Computed values

When the reaction TiCpCl3(g) + 5 Al(C2H5)3(g) → Al3Ti(s) + AlCp(g) + AlCl3(g) + 15 C2H4(g) + 15/2 H2(g) is calculated with optB88-vdW//rev-vdW-DF2 (remark: this method missed its lab check, putting depositions too far uphill), the E_elec(products) − E_elec(reactants) is 14.53 eV, the reaction free energy at 200 °C with each gas at 1 bar is 1.07 eV, the reaction free energy at 300 °C with each gas at 1 bar is -1.28 eV and the reaction free energy at 400 °C with each gas at 1 bar is -3.60 eV.
When the reaction Co(CH2CHCH2)(CO)3(g) + 1/4 chd(g) → Co(s) + 3/4 C6H6(g) + 3 CO(g) + 5/4 H2(g) (chd: 1,3-cyclohexadiene) is calculated with rev-vdW-DF2 (remark: this method missed its lab check, putting depositions too far uphill), the E_elec(products) − E_elec(reactants) is 2.34 eV, the reaction free energy at 200 °C with each gas at 1 bar is -0.38 eV, the reaction free energy at 300 °C with each gas at 1 bar is -0.87 eV and the reaction free energy at 400 °C with each gas at 1 bar is -1.35 eV.
When the reaction Rh(hfac)(CO)2(g) + 10 H2O(g) → Rh(s) + 7 CO2(g) + 15/2 H2(g) + 6 HF(g) (hfac: hexafluoroacetylacetonate) is calculated with optB88-vdW//rev-vdW-DF2 (remark: this method missed its lab check, putting depositions too far uphill), the E_elec(products) − E_elec(reactants) is -0.47 eV, the reaction free energy at 200 °C with each gas at 1 bar is -7.57 eV, the reaction free energy at 300 °C with each gas at 1 bar is -8.72 eV and the reaction free energy at 400 °C with each gas at 1 bar is -9.89 eV.
When the reaction Ni(tmeda)Cl2(g) + 8/3 SiH3CH3(g) → NiSi2(s) + tmeda(g) + 2/3 SiHCl3(g) + 4/3 C2H4(g) + 5 H2(g) (tmeda: tetramethylethylenediamine) is calculated with optB88-vdW//rev-vdW-DF2 (remark: this method missed its lab check, putting depositions too far uphill), the E_elec(products) − E_elec(reactants) is 0.50 eV, the reaction free energy at 200 °C with each gas at 1 bar is -2.44 eV, the reaction free energy at 300 °C with each gas at 1 bar is -2.95 eV and the reaction free energy at 400 °C with each gas at 1 bar is -3.46 eV.
When the reaction Ru(acac)2(CO)2(g) + AlH(CH3)2(g) → RuAl(s) + 2 CHCCCH(g) + 6 CO(g) + 17/2 H2(g) (acac: acetylacetonate) is calculated with RPBE//rev-vdW-DF2 (remark: this method missed its lab check, putting depositions too far uphill), the E_elec(products) − E_elec(reactants) is 14.79 eV, the reaction free energy at 200 °C with each gas at 1 bar is 3.11 eV, the reaction free energy at 300 °C with each gas at 1 bar is 1.12 eV and the reaction free energy at 400 °C with each gas at 1 bar is -0.88 eV.
We ran optB88-vdW//rev-vdW-DF2 on the reaction Ti(CH3CH(CH3)O)4(g) → Ti(s) + 4 C2H2(g) + 4 CO(g) + 10 H2(g) (remark: this method missed its lab check, putting depositions too far uphill) and found that its E_elec(products) − E_elec(reactants) is 24.45 eV, its reaction free energy at 200 °C with each gas at 1 bar is 10.35 eV, its reaction free energy at 300 °C with each gas at 1 bar is 7.99 eV and its reaction free energy at 400 °C with each gas at 1 bar is 5.61 eV.
When the reaction 13/2 ScSi(s) + ScCp3(g) → 15/2 ScH2(s) + 13/2 SiC(s) + 17/2 C(s) is calculated with r2SCAN+rVV10//rev-vdW-DF2 (remark: this method missed its lab check, putting depositions too far uphill), the E_elec(products) − E_elec(reactants) is -9.26 eV, the reaction free energy at 200 °C with each gas at 1 bar is -8.51 eV, the reaction free energy at 300 °C with each gas at 1 bar is -8.07 eV and the reaction free energy at 400 °C with each gas at 1 bar is -7.63 eV.
When the reaction Mo((CH3)3CN)2(N(CH3)2)2(g) + NH3(g) → MoN(s) + 2 CH3C(CH2)CH3(g) + 4 HCN(g) + 13/2 H2(g) is calculated with r2SCAN+rVV10//rev-vdW-DF2 (remark: this method missed its lab check, putting depositions too far uphill), the E_elec(products) − E_elec(reactants) is 9.57 eV, the reaction free energy at 200 °C with each gas at 1 bar is 0.82 eV, the reaction free energy at 300 °C with each gas at 1 bar is -0.63 eV and the reaction free energy at 400 °C with each gas at 1 bar is -2.10 eV.
When the reaction 3 HfBr4(g) + 4 NH3(g) → Hf3N4(s) + 12 HBr(g) is calculated with optB88-vdW//rev-vdW-DF2 (remark: this method missed its lab check, putting depositions too far uphill), the E_elec(products) − E_elec(reactants) is 8.26 eV, the reaction free energy at 200 °C with each gas at 1 bar is 4.41 eV, the reaction free energy at 300 °C with each gas at 1 bar is 3.88 eV and the reaction free energy at 400 °C with each gas at 1 bar is 3.36 eV.
When the reaction WH2Cp2(g) + 1/4 CH3CH(CH3)OH(g) → W(s) + 7/2 CH3CCH(g) + 1/4 CO(g) is calculated with RPBE//rev-vdW-DF2 (remark: this method missed its lab check, putting depositions too far uphill), the E_elec(products) − E_elec(reactants) is 3.92 eV, the reaction free energy at 200 °C with each gas at 1 bar is 1.38 eV, the reaction free energy at 300 °C with each gas at 1 bar is 0.88 eV and the reaction free energy at 400 °C with each gas at 1 bar is 0.39 eV.
We ran optB88-vdW//rev-vdW-DF2 on the reaction Co(tmeda)Cl2(g) + 5/3 Al(CH3)3(g) → CoAl(s) + 2/3 AlCl3(g) + 9/2 C2H4(g) + 2 HCN(g) + 11/2 H2(g) (tmeda: tetramethylethylenediamine) (remark: this method missed its lab check, putting depositions too far uphill) and found that its E_elec(products) − E_elec(reactants) is 5.34 eV, its reaction free energy at 200 °C with each gas at 1 bar is -2.35 eV, its reaction free energy at 300 °C with each gas at 1 bar is -3.65 eV and its reaction free energy at 400 °C with each gas at 1 bar is -4.95 eV.
We ran r2SCAN+rVV10//rev-vdW-DF2 on the reaction Ru(acac)2(CO)2(g) + 11/6 SiH3Cl(g) → RuSi(s) + 1/6 SiHCl3(g) + 2 CH3CHO(g) + 4/3 CH3CCH(g) + 2/3 SiCl2(g) + 4 CO(g) + 3 H2(g) (acac: acetylacetonate) (remark: this method missed its lab check, putting depositions too far uphill) and found that its E_elec(products) − E_elec(reactants) is 8.48 eV, its reaction free energy at 200 °C with each gas at 1 bar is 1.69 eV, its reaction free energy at 300 °C with each gas at 1 bar is 0.43 eV and its reaction free energy at 400 °C with each gas at 1 bar is -0.81 eV.